Relaxed structures from a DFT study of Zn at the coincidence interface of Mo(110) with two sheets of graphene

They can include metastable forms and reference structures, such as a clean host or a free molecule. Learned potentials proposed many of the starting structures, and made any amorphous part.

A periodic cell (127 Mo and 1 Zn atoms), relaxed in r2SCAN+rVV10:
128
Lattice="12.5754 0 0 0 12.5754 0 0 0 12.5754" pbc="T T T"
Zn 0 0 -0.001
Mo 3.1 0.001 0
Mo 6.287 0.001 0
Mo 9.475 0 -0.001
Mo 0 3.101 0
Mo 3.146 3.147 -0.001
Mo 6.287 3.143 -0.001
Mo 9.428 3.147 0
Mo 0 6.288 0
Mo 3.143 6.288 -0.001
Mo 6.287 6.288 0
Mo 9.432 6.288 0
Mo 3.147 9.43 -0.001
Mo 6.288 9.434 0
Mo 9.429 9.429 0
Mo 0 9.476 0
Mo 1.588 1.589 1.588
Mo 4.717 1.572 1.57
Mo 7.856 1.571 1.57
Mo 10.987 1.591 1.588
Mo 1.57 4.719 1.569
Mo 4.713 4.715 1.571
Mo 7.861 4.714 1.57
Mo 11.005 4.719 1.569
Mo 1.57 7.858 1.57
Mo 4.713 7.862 1.571
Mo 7.862 7.862 1.571
Mo 11.004 7.858 1.57
Mo 1.589 10.988 1.587
Mo 4.718 11.007 1.569
Mo 7.857 11.005 1.57
Mo 10.986 10.986 1.59
Mo -0.001 0.001 3.099
Mo 3.147 0.001 3.147
Mo 6.287 0.001 3.141
Mo 9.428 0.001 3.146
Mo 0 3.147 3.146
Mo 3.143 3.144 3.142
Mo 6.287 3.143 3.142
Mo 9.432 3.144 3.143
Mo 0 6.288 3.142
Mo 3.142 6.289 3.141
Mo 6.287 6.288 3.148
Mo 9.433 6.288 3.142
Mo 0 9.43 3.146
Mo 3.143 9.433 3.142
Mo 6.287 9.434 3.142
Mo 9.432 9.434 3.143
Mo 1.569 1.571 4.717
Mo 4.713 1.572 4.713
Mo 7.862 1.572 4.713
Mo 11.005 1.571 4.718
Mo 1.571 4.715 4.713
Mo 4.716 4.718 4.716
Mo 7.858 4.717 4.716
Mo 11.004 4.715 4.713
Mo 1.571 7.863 4.713
Mo 4.716 7.86 4.716
Mo 7.859 7.86 4.716
Mo 11.004 7.862 4.713
Mo 1.57 11.006 4.718
Mo 4.713 11.005 4.713
Mo 7.862 11.005 4.713
Mo 11.005 11.005 4.719
Mo 0 0.001 6.287
Mo 3.141 0.001 6.288
Mo 6.287 0.001 6.287
Mo 9.434 0.001 6.287
Mo 0 3.143 6.287
Mo 3.142 3.143 6.287
Mo 9.433 3.143 6.288
Mo 6.287 3.15 6.287
Mo 0 6.288 6.287
Mo 3.149 6.288 6.287
Mo 6.287 6.288 6.287
Mo 9.426 6.288 6.288
Mo 0 9.434 6.288
Mo 3.142 9.434 6.287
Mo 6.288 9.426 6.287
Mo 9.433 9.434 6.287
Mo 1.57 1.571 7.856
Mo 4.713 1.571 7.861
Mo 7.862 1.572 7.862
Mo 11.005 1.571 7.857
Mo 1.57 4.715 7.862
Mo 4.716 4.716 7.859
Mo 7.859 4.717 7.858
Mo 11.003 4.714 7.862
Mo 1.571 7.862 7.862
Mo 4.717 7.859 7.859
Mo 7.859 7.859 7.858
Mo 11.004 7.862 7.862
Mo 1.57 11.005 7.857
Mo 4.713 11.005 7.861
Mo 7.862 11.004 7.862
Mo 11.005 11.005 7.857
Mo 3.147 0 9.428
Mo 6.288 0.001 9.434
Mo 9.428 0.001 9.428
Mo 0 3.147 9.429
Mo 3.142 3.143 9.432
Mo 6.287 3.143 9.433
Mo 9.432 3.143 9.432
Mo -0.001 6.288 9.433
Mo 3.141 6.288 9.432
Mo 6.287 6.288 9.427
Mo 9.433 6.288 9.433
Mo -0.001 9.429 9.429
Mo 3.143 9.432 9.431
Mo 6.287 9.433 9.433
Mo 9.432 9.433 9.433
Mo 0 0 9.476
Mo 1.589 1.59 10.985
Mo 4.718 1.571 11.005
Mo 7.856 1.57 11.006
Mo 10.985 1.589 10.987
Mo 1.571 4.719 11.004
Mo 4.713 4.714 11.004
Mo 7.861 4.714 11.003
Mo 11.005 4.718 11.005
Mo 1.569 7.857 11.005
Mo 4.713 7.862 11.004
Mo 7.861 7.861 11.003
Mo 11.005 7.858 11.005
Mo 1.588 10.986 10.986
Mo 4.718 11.005 11.004
Mo 7.858 11.005 11.005
Mo 10.987 10.987 10.987

A periodic cell (128 Mo and 1 Zn atoms), relaxed in r2SCAN+rVV10:
129
Lattice="12.5754 0 0 0 12.5754 0 0 0 12.5754" pbc="T T T"
Mo -0.001 0 0.002
Mo 3.135 0 0.002
Mo 6.163 3.026 0.004
Mo 9.547 3.027 -0.001
Mo 0.012 3.154 0.001
Mo 3.122 3.153 0.002
Zn 7.855 4.72 0
Mo 0.012 6.287 0.002
Mo 3.122 6.286 0.003
Mo 6.162 6.413 0.005
Mo 9.546 6.413 0.001
Mo -0.001 9.44 0.002
Mo 3.135 9.439 0.002
Mo 6.289 9.452 0.003
Mo 9.421 9.453 0.001
Mo 6.288 12.562 0.003
Mo 9.42 12.563 0.001
Mo 1.568 1.574 1.574
Mo 4.688 1.552 1.58
Mo 7.856 1.575 1.59
Mo 11.024 1.551 1.579
Mo 1.569 4.72 1.573
Mo 4.71 4.719 1.591
Mo 11.001 4.72 1.59
Mo 1.568 7.866 1.575
Mo 4.687 7.888 1.58
Mo 7.856 7.867 1.591
Mo 11.024 7.889 1.579
Mo 1.568 11.008 1.569
Mo 4.709 11.008 1.574
Mo 7.855 11.008 1.573
Mo 11.002 11.008 1.575
Mo 7.856 4.724 2.209
Mo -0.001 0.001 3.147
Mo 3.136 0 3.147
Mo 0.006 3.148 3.144
Mo 3.129 3.147 3.146
Mo 0.006 6.293 3.144
Mo 3.129 6.293 3.147
Mo -0.001 9.439 3.147
Mo 3.136 9.439 3.147
Mo 6.283 9.447 3.146
Mo 9.43 9.447 3.145
Mo 6.282 12.569 3.146
Mo 9.429 12.57 3.145
Mo 6.22 3.085 3.216
Mo 9.492 3.085 3.215
Mo 6.219 6.357 3.219
Mo 9.492 6.356 3.214
Mo 1.568 1.572 4.718
Mo 4.691 1.555 4.723
Mo 7.856 1.556 4.735
Mo 11.02 1.556 4.721
Mo 1.567 4.72 4.718
Mo 4.691 4.72 4.736
Mo 11.018 4.72 4.735
Mo 1.567 7.867 4.719
Mo 4.691 7.884 4.723
Mo 7.856 7.885 4.736
Mo 11.021 7.886 4.722
Mo 1.567 11.008 4.715
Mo 4.707 11.008 4.717
Mo 7.855 11.008 4.718
Mo 11.002 11.008 4.718
Mo 7.854 4.721 4.837
Mo 3.136 0 6.29
Mo 12.573 0 6.29
Mo 0.008 3.143 6.288
Mo 3.127 3.143 6.29
Mo 6.253 3.119 6.291
Mo 9.457 3.118 6.288
Mo 0.007 6.296 6.289
Mo 3.126 6.296 6.291
Mo 6.252 6.321 6.292
Mo 9.456 6.32 6.288
Mo 3.136 9.439 6.29
Mo 6.278 9.448 6.29
Mo 9.432 9.448 6.29
Mo 12.573 9.44 6.29
Mo 6.277 12.567 6.29
Mo 9.431 12.566 6.289
Mo 7.856 4.718 7.742
Mo 7.854 1.555 7.843
Mo 4.691 4.719 7.844
Mo 11.018 4.719 7.843
Mo 7.854 7.884 7.844
Mo 1.567 1.572 7.86
Mo 4.689 1.553 7.857
Mo 11.019 1.555 7.856
Mo 1.567 4.72 7.861
Mo 1.566 7.867 7.861
Mo 4.689 7.883 7.858
Mo 11.019 7.884 7.856
Mo 1.567 11.007 7.864
Mo 4.708 11.006 7.861
Mo 7.854 11.007 7.861
Mo 11.002 11.007 7.862
Mo 3.135 0 9.432
Mo 12.573 0 9.432
Mo 0.005 3.146 9.433
Mo 3.127 3.146 9.435
Mo 6.217 3.083 9.365
Mo 9.491 3.082 9.36
Mo 0.005 6.293 9.433
Mo 3.127 6.291 9.435
Mo 6.217 6.355 9.364
Mo 9.49 6.355 9.363
Mo 3.135 9.438 9.433
Mo 6.28 9.445 9.435
Mo 9.427 9.445 9.433
Mo 12.574 9.439 9.433
Mo 6.28 12.568 9.434
Mo 9.426 12.568 9.433
Mo 7.853 4.716 10.367
Mo 1.566 1.573 11.004
Mo 4.686 1.551 11.001
Mo 7.853 1.573 10.989
Mo 11.022 1.551 10.999
Mo 1.565 4.719 11.007
Mo 4.709 4.72 10.99
Mo 10.999 4.72 10.989
Mo 1.566 7.866 11.005
Mo 4.685 7.888 11.001
Mo 7.854 7.864 10.989
Mo 11.022 7.887 11
Mo 1.566 11.007 11.01
Mo 4.707 11.007 11.005
Mo 7.854 11.007 11.006
Mo 11 11.007 11.005

A periodic cell (88 C, 95 Mo and 1 Zn atoms), relaxed in r2SCAN+rVV10 with the first 60 atoms held:
184
Lattice="1.8149 10.2666 0 -9.9819 5.1333 0 1.5356 -0.8638 19.158" pbc="T T T"
C -5.473 10.73 13.515
C -4.086 11.024 13.556
C -4.894 8.398 13.664
C -3.52 8.694 13.7
C -5.863 9.403 13.68
C -3.122 10.023 13.72
C -6.438 11.729 13.681
C -6.036 13.057 13.738
C -4.665 13.352 13.743
C -3.699 12.345 13.768
C -5.284 7.086 13.942
C -6.088 4.4 14.004
C 2.191 6.304 14.019
C -2.564 7.698 13.98
C -7.204 9.109 14.049
C -6.99 14.052 14.034
C -4.173 2.376 14.132
C -4.732 4.732 14.127
C -8.411 5.111 14.133
C -7.046 5.419 14.098
C -4.325 6.07 14.054
C -2.96 6.374 14.087
C -6.639 6.76 14.107
C -1.772 10.313 14.091
C 1.794 4.966 14.169
C 1.209 7.289 14.19
C -7.604 7.77 14.231
C -1.184 7.99 14.183
C 1.611 8.627 14.218
C -0.783 9.33 14.216
C 0.599 0.989 14.321
C -1.795 1.696 14.327
C 0.995 2.318 14.279
C -3.769 3.719 14.279
C -2.386 4.034 14.284
C 0.403 4.657 14.289
C -1.989 5.363 14.285
C -0.193 6.996 14.263
C 0.618 9.624 14.3
C -1.373 11.651 14.26
C -0.797 0.695 14.408
C -1.396 3.029 14.396
C 0.005 3.324 14.389
C -0.593 5.658 14.356
Mo -6.158 7.075 16.447
Mo 1.085 1.962 16.542
Mo -7.962 4.524 16.469
Mo -5.227 4.489 16.457
Mo -2.489 4.467 16.54
Mo -3.43 7.044 16.461
Mo 2.043 7.047 16.482
Mo -0.707 7.073 16.534
Mo -7.042 9.609 16.457
Mo -4.327 9.641 16.536
Mo -1.64 9.649 16.503
Mo 1.114 9.608 16.546
Mo -5.235 12.199 16.531
Mo -2.529 12.222 16.48
Mo -1.604 1.899 16.568
Mo 0.206 4.518 16.552
Mo -0.41 2.798 1.739
Mo -9.486 5.365 1.734
Mo -6.782 5.374 1.73
Mo -4.056 5.371 1.742
Mo -7.672 7.929 1.728
Mo -4.965 7.936 1.731
Mo -2.226 7.925 1.749
Mo 0.493 7.937 1.736
Mo -8.586 10.502 1.738
Mo -5.869 10.502 1.73
Mo -3.145 10.493 1.737
Mo -6.771 13.067 1.731
Mo -4.052 13.068 1.737
Mo -3.142 2.802 1.754
Mo -1.321 5.366 1.75
Mo -0.425 10.504 1.75
Mo -1.313 1.514 3.963
Mo -7.679 4.089 3.954
Mo -4.962 4.1 3.955
Mo -2.227 4.088 3.961
Mo 0.498 4.079 3.957
Mo -8.596 6.659 3.975
Mo -5.857 6.65 3.971
Mo -3.147 6.656 3.959
Mo -0.42 6.65 3.976
Mo -6.771 9.22 3.953
Mo -4.039 9.221 3.954
Mo -1.319 9.214 3.97
Mo 1.392 9.218 3.962
Mo -7.689 11.79 3.961
Mo -4.95 11.79 3.953
Mo -2.228 11.794 3.966
Mo -3.158 2.794 6.14
Mo -5.867 10.506 6.132
Mo 0.5 0.23 6.192
Mo -0.455 2.819 6.239
Mo -6.778 5.375 6.179
Mo -4.011 5.354 6.229
Mo -1.313 5.403 6.158
Mo 1.384 5.362 6.181
Mo -7.689 7.926 6.18
Mo -4.954 7.935 6.155
Mo -2.231 7.933 6.211
Mo 0.495 7.957 6.225
Mo -3.114 10.506 6.173
Mo -0.394 10.51 6.205
Mo -6.774 13.081 6.157
Mo -4.037 13.096 6.169
Mo -1.305 1.484 8.306
Mo -7.696 4.123 8.33
Zn -2.213 4.086 8.285
Mo -5.867 6.655 8.334
Mo -6.754 9.207 8.301
Mo -4.06 9.293 8.3
Mo -7.661 11.764 8.316
Mo -4.947 11.83 8.282
Mo -4.973 4.101 8.365
Mo 0.537 4.089 8.382
Mo -0.444 6.601 8.402
Mo -8.614 6.681 8.389
Mo -3.145 6.716 8.415
Mo -1.339 9.229 8.39
Mo 1.365 9.158 8.398
Mo -2.196 11.817 8.361
C -5.108 10.649 10.408
C -5.917 8.021 10.473
C -4.516 8.313 10.517
C -4.117 9.643 10.531
C -2.73 9.964 10.527
C -6.514 10.355 10.451
C -4.706 11.985 10.505
C -5.707 12.986 10.473
C -7.122 4.056 10.59
C 1.097 5.909 10.636
C -6.313 6.684 10.594
C -6.915 9.025 10.556
C -7.503 11.362 10.574
C -3.311 12.298 10.615
C -7.104 12.692 10.559
C -5.718 4.348 10.668
C -8.111 5.05 10.74
C -5.319 5.685 10.666
C -7.713 6.389 10.717
C 0.135 6.922 10.747
C -3.543 7.301 10.711
C -2.175 7.607 10.715
C -8.305 8.714 10.699
C -1.764 8.953 10.67
C -2.325 11.308 10.711
C -4.727 3.365 10.811
C 0.691 4.572 10.817
C -3.934 5.975 10.848
C 0.548 8.262 10.791
C 1.911 8.57 10.785
C -0.409 9.285 10.841
C 1.288 2.245 10.885
C -1.223 6.59 10.885
C 2.314 9.89 10.951
C -0.019 10.598 11.132
C -0.986 11.606 11.092
C -0.459 0.62 11.211
C -0.062 1.953 11.23
C -3.388 3.661 11.209
C -0.646 4.284 11.209
C -2.988 4.989 11.207
C -1.616 5.289 11.218
C -2.42 2.659 11.341
C -1.034 2.957 11.379
Mo -6.16 3.219 18.647
Mo -7.05 5.779 18.641
Mo -4.329 5.792 18.637
Mo -5.225 8.352 18.642
Mo -6.139 10.932 18.65
Mo 0.214 0.65 18.709
Mo -3.446 3.212 18.683
Mo -0.698 3.219 18.719
Mo 2.049 3.227 18.673
Mo -1.608 5.786 18.701
Mo 1.135 5.793 18.675
Mo -2.51 8.339 18.674
Mo 0.206 8.347 18.677
Mo 2.923 8.356 18.676
Mo -3.436 10.904 18.662
Mo -0.722 10.905 18.686

A periodic cell (88 C, 95 Mo and 1 Zn atoms), relaxed in r2SCAN+rVV10 with the first 60 atoms held:
184
Lattice="1.8149 10.2666 0 -9.9819 5.1333 0 1.5356 -0.8638 19.158" pbc="T T T"
C -5.473 10.73 13.515
C -4.086 11.024 13.556
C -4.894 8.398 13.664
C -3.52 8.694 13.7
C -5.863 9.403 13.68
C -3.122 10.023 13.72
C -6.438 11.729 13.681
C -6.036 13.057 13.738
C -4.665 13.352 13.743
C -3.699 12.345 13.768
C -5.284 7.086 13.942
C -6.088 4.4 14.004
C 2.191 6.304 14.019
C -2.564 7.698 13.98
C -7.204 9.109 14.049
C -6.99 14.052 14.034
C -4.173 2.376 14.132
C -4.732 4.732 14.127
C -8.411 5.111 14.133
C -7.046 5.419 14.098
C -4.325 6.07 14.054
C -2.96 6.374 14.087
C -6.639 6.76 14.107
C -1.772 10.313 14.091
C 1.794 4.966 14.169
C 1.209 7.289 14.19
C -7.604 7.77 14.231
C -1.184 7.99 14.183
C 1.611 8.627 14.218
C -0.783 9.33 14.216
C 0.599 0.989 14.321
C -1.795 1.696 14.327
C 0.995 2.318 14.279
C -3.769 3.719 14.279
C -2.386 4.034 14.284
C 0.403 4.657 14.289
C -1.989 5.363 14.285
C -0.193 6.996 14.263
C 0.618 9.624 14.3
C -1.373 11.651 14.26
C -0.797 0.695 14.408
C -1.396 3.029 14.396
C 0.005 3.324 14.389
C -0.593 5.658 14.356
Mo -6.158 7.075 16.447
Mo 1.085 1.962 16.542
Mo -7.962 4.524 16.469
Mo -5.227 4.489 16.457
Mo -2.489 4.467 16.54
Mo -3.43 7.044 16.461
Mo 2.043 7.047 16.482
Mo -0.707 7.073 16.534
Mo -7.042 9.609 16.457
Mo -4.327 9.641 16.536
Mo -1.64 9.649 16.503
Mo 1.114 9.608 16.546
Mo -5.235 12.199 16.531
Mo -2.529 12.222 16.48
Mo -1.604 1.899 16.568
Mo 0.206 4.518 16.552
Mo -3.145 2.798 1.749
Mo -0.413 2.793 1.746
Mo -9.491 5.362 1.738
Mo -6.775 5.368 1.731
Mo -4.062 5.368 1.739
Mo -7.68 7.93 1.729
Mo -4.963 7.936 1.733
Mo -2.231 7.922 1.741
Mo 0.488 7.935 1.746
Mo -8.581 10.501 1.733
Mo -5.868 10.497 1.731
Mo -3.141 10.493 1.744
Mo -6.77 13.067 1.73
Mo -4.06 13.068 1.738
Mo -1.317 5.36 1.751
Mo -0.42 10.498 1.752
Mo -1.326 1.514 3.966
Mo -7.689 4.091 3.974
Mo -4.947 4.081 3.972
Mo -2.239 4.088 3.963
Mo 0.486 4.076 3.969
Mo -8.583 6.641 3.96
Mo -5.866 6.652 3.953
Mo -3.132 6.65 3.964
Mo -0.418 6.651 3.975
Mo -6.782 9.215 3.957
Mo -4.037 9.213 3.958
Mo -1.317 9.215 3.975
Mo 1.405 9.213 3.961
Mo -7.688 11.783 3.96
Mo -4.959 11.785 3.95
Mo -2.237 11.79 3.958
Mo -5.861 10.504 6.133
Mo 0.455 0.254 6.245
Mo -3.092 2.787 6.231
Mo -0.394 2.819 6.157
Mo -6.768 5.368 6.18
Mo -4.055 5.376 6.182
Mo -1.34 5.363 6.217
Mo 1.373 5.373 6.193
Mo -7.69 7.916 6.18
Mo -4.954 7.927 6.151
Mo -2.229 7.913 6.218
Mo 0.495 7.938 6.227
Mo -3.126 10.513 6.165
Mo -0.421 10.47 6.154
Mo -6.773 13.073 6.16
Mo -4.037 13.086 6.171
Zn -1.328 1.512 8.295
Mo -7.68 4.104 8.349
Mo -2.248 4.112 8.318
Mo -5.848 6.636 8.318
Mo -6.771 9.195 8.295
Mo -4.063 9.249 8.296
Mo -7.657 11.723 8.325
Mo -4.965 11.819 8.287
Mo -4.921 4.067 8.361
Mo 0.468 4.065 8.392
Mo -8.551 6.647 8.389
Mo -0.406 6.643 8.416
Mo -3.114 6.71 8.388
Mo 1.407 9.146 8.422
Mo -1.309 9.275 8.386
Mo -2.261 11.78 8.352
C -6.529 10.41 10.427
C -5.123 10.704 10.433
C -5.931 8.074 10.466
C -4.531 8.372 10.517
C -6.931 9.073 10.536
C -4.129 9.699 10.529
C -2.739 10.017 10.549
C -4.723 12.033 10.525
C -5.722 13.039 10.488
C -7.142 4.109 10.6
C 1.086 5.962 10.605
C -6.333 6.738 10.59
C -7.516 11.417 10.575
C -3.326 12.344 10.614
C -7.118 12.749 10.567
C -5.739 4.402 10.658
C -8.131 5.108 10.741
C -5.339 5.743 10.665
C -7.732 6.444 10.729
C 0.125 6.978 10.719
C -3.555 7.359 10.699
C -2.187 7.665 10.718
C -8.32 8.761 10.694
C -1.775 9.007 10.699
C -2.334 11.356 10.736
C -4.751 3.415 10.789
C 0.682 4.62 10.791
C -3.955 6.036 10.823
C -1.232 6.643 10.834
C 0.534 8.319 10.794
C 1.898 8.627 10.796
C 1.265 2.295 10.899
C -0.422 9.338 10.905
C 2.292 9.95 10.963
C -3.397 3.706 11.128
C -0.66 4.323 11.143
C -2.998 5.036 11.106
C -1.628 5.331 11.118
C -0.038 10.639 11.239
C -1.005 11.644 11.169
C -0.476 0.669 11.287
C -0.076 2 11.283
C -2.435 2.704 11.338
C -1.049 3.003 11.374
Mo -6.164 3.216 18.649
Mo -7.048 5.78 18.643
Mo -4.333 5.789 18.638
Mo -5.22 8.354 18.64
Mo 0.213 0.648 18.708
Mo -3.445 3.212 18.681
Mo -0.698 3.217 18.721
Mo 2.048 3.224 18.672
Mo -1.608 5.784 18.704
Mo 1.136 5.792 18.671
Mo -2.513 8.338 18.67
Mo 0.206 8.345 18.682
Mo 2.924 8.355 18.674
Mo -6.144 10.931 18.655
Mo -3.432 10.906 18.665
Mo -0.722 10.903 18.69

A periodic cell (88 C, 95 Mo and 1 Zn atoms), relaxed in r2SCAN+rVV10 with the first 60 atoms held:
184
Lattice="1.8149 10.2666 0 -9.9819 5.1333 0 1.5356 -0.8638 19.158" pbc="T T T"
C -5.473 10.73 13.515
C -4.086 11.024 13.556
C -4.894 8.398 13.664
C -3.52 8.694 13.7
C -5.863 9.403 13.68
C -3.122 10.023 13.72
C -6.438 11.729 13.681
C -6.036 13.057 13.738
C -4.665 13.352 13.743
C -3.699 12.345 13.768
C -5.284 7.086 13.942
C -6.088 4.4 14.004
C 2.191 6.304 14.019
C -2.564 7.698 13.98
C -7.204 9.109 14.049
C -6.99 14.052 14.034
C -4.173 2.376 14.132
C -4.732 4.732 14.127
C -8.411 5.111 14.133
C -7.046 5.419 14.098
C -4.325 6.07 14.054
C -2.96 6.374 14.087
C -6.639 6.76 14.107
C -1.772 10.313 14.091
C 1.794 4.966 14.169
C 1.209 7.289 14.19
C -7.604 7.77 14.231
C -1.184 7.99 14.183
C 1.611 8.627 14.218
C -0.783 9.33 14.216
C 0.599 0.989 14.321
C -1.795 1.696 14.327
C 0.995 2.318 14.279
C -3.769 3.719 14.279
C -2.386 4.034 14.284
C 0.403 4.657 14.289
C -1.989 5.363 14.285
C -0.193 6.996 14.263
C 0.618 9.624 14.3
C -1.373 11.651 14.26
C -0.797 0.695 14.408
C -1.396 3.029 14.396
C 0.005 3.324 14.389
C -0.593 5.658 14.356
Mo -6.158 7.075 16.447
Mo 1.085 1.962 16.542
Mo -7.962 4.524 16.469
Mo -5.227 4.489 16.457
Mo -2.489 4.467 16.54
Mo -3.43 7.044 16.461
Mo 2.043 7.047 16.482
Mo -0.707 7.073 16.534
Mo -7.042 9.609 16.457
Mo -4.327 9.641 16.536
Mo -1.64 9.649 16.503
Mo 1.114 9.608 16.546
Mo -5.235 12.199 16.531
Mo -2.529 12.222 16.48
Mo -1.604 1.899 16.568
Mo 0.206 4.518 16.552
Mo -3.153 2.799 1.746
Mo -0.412 2.793 1.741
Mo -9.496 5.362 1.739
Mo -6.785 5.372 1.729
Mo -4.061 5.371 1.74
Mo -1.324 5.361 1.739
Mo -7.679 7.932 1.724
Mo -4.964 7.935 1.732
Mo -2.229 7.926 1.746
Mo 0.49 7.932 1.743
Mo -8.588 10.502 1.74
Mo -5.869 10.499 1.727
Mo -3.15 10.496 1.74
Mo -0.424 10.5 1.744
Mo -6.775 13.066 1.731
Mo -4.056 13.065 1.737
Mo -1.336 1.525 3.962
Mo -7.679 4.078 3.952
Mo -4.963 4.089 3.954
Mo -2.23 4.088 3.965
Mo 0.482 4.088 3.967
Mo -8.596 6.647 3.962
Mo -3.132 6.647 3.963
Mo -5.878 6.651 3.955
Mo -0.416 6.653 3.974
Mo -6.785 9.215 3.955
Mo -4.052 9.216 3.951
Mo -1.332 9.223 3.957
Mo 1.39 9.218 3.953
Mo -7.675 11.782 3.954
Mo -4.968 11.789 3.963
Mo -2.227 11.782 3.973
Mo 0.512 0.252 6.143
Mo -4.958 7.935 6.14
Mo -5.872 10.504 6.144
Mo -3.147 2.821 6.189
Mo -0.44 2.798 6.208
Mo -6.783 5.357 6.175
Mo -4.054 5.366 6.169
Mo -1.34 5.354 6.229
Mo 1.384 5.371 6.201
Mo -7.71 7.938 6.18
Mo -2.23 7.938 6.186
Mo 0.472 7.903 6.151
Mo -3.131 10.516 6.167
Mo -0.38 10.489 6.224
Mo -6.808 13.091 6.209
Mo -4.037 13.078 6.17
Mo -1.355 1.553 8.301
Mo -4.938 4.065 8.329
Mo -5.884 6.635 8.299
Mo -3.157 6.674 8.341
Mo -6.771 9.171 8.302
Mo -4.076 9.245 8.295
Zn 1.368 9.227 8.262
Mo -4.95 11.807 8.302
Mo -7.661 4.086 8.37
Mo -2.206 4.145 8.384
Mo 0.494 4.099 8.402
Mo -8.63 6.64 8.379
Mo -0.377 6.711 8.4
Mo -1.378 9.219 8.364
Mo -7.666 11.746 8.395
Mo -2.199 11.756 8.368
C -5.789 7.935 10.43
C -4.983 10.563 10.424
C -5.193 5.6 10.537
C -6.193 6.597 10.546
C -4.386 8.231 10.478
C -6.782 8.94 10.542
C -3.985 9.559 10.531
C -6.386 10.274 10.473
C -4.59 11.899 10.528
C -7.003 3.97 10.634
C -5.597 4.261 10.603
C -3.8 5.896 10.639
C -3.4 7.223 10.611
C -8.17 8.619 10.601
C -2.59 9.872 10.584
C -3.191 12.197 10.636
C -5.59 12.903 10.563
C -4.61 3.27 10.736
C 0.84 4.49 10.716
C 1.247 5.839 10.681
C -7.588 6.292 10.69
C -2.02 7.534 10.651
C -1.609 8.875 10.745
C -7.363 11.284 10.654
C -6.979 12.617 10.738
C -7.992 4.956 10.812
C -1.063 6.519 10.792
C -8.57 7.281 10.806
C -2.201 11.212 10.771
C -2.836 4.885 10.875
C -1.472 5.187 10.915
C 0.297 6.855 10.864
C -3.242 3.563 10.996
C -0.511 4.172 10.963
C 2.06 8.465 11.125
C -0.272 9.171 11.117
C 0.068 1.853 11.17
C -2.283 2.567 11.236
C -0.902 2.858 11.229
C 0.695 8.163 11.151
C 2.46 9.789 11.174
C -0.858 11.501 11.15
C -0.321 0.524 11.33
C 0.11 10.495 11.301
Mo -6.163 3.217 18.649
Mo -7.05 5.779 18.639
Mo -4.33 5.791 18.635
Mo -5.225 8.354 18.643
Mo 0.211 0.649 18.709
Mo -3.449 3.212 18.68
Mo -0.699 3.218 18.723
Mo 2.048 3.225 18.667
Mo -1.611 5.785 18.697
Mo 1.134 5.793 18.674
Mo -2.511 8.34 18.672
Mo 0.205 8.345 18.682
Mo 2.924 8.355 18.671
Mo -6.143 10.93 18.652
Mo -3.436 10.904 18.663
Mo -0.722 10.905 18.688
